Computed values

RPBE on rescaled PBEsol geometries gives the (11 1̄ 1) facet of Co (Fm3̄m) (vicinal to (100), no surface reconstruction) (remark: not checked against measurements) a work function Φ of 4.31 eV. When Pt (Fm-3m) is measured, the work function is 5.3 eV (electrode metal). LDA on rescaled PBEsol geometries gives the Pt(243) surface (Fm3̄m) (vicinal to (111), no surface reconstruction) (remark: not checked against measurements) a work function Φ of 5.88 eV.